Computed values

AlCu4Ta (F-43m) by HSE06 hybrid DFT -> average DOS within approximately ±0.2 eV of the Fermi level 0.690 states/eV per atom
SeTi2 (P63/mmc) by DFT (PBEsol) -> lowest zone-center optical phonon frequency (negative if imaginary) 97.42 cm⁻¹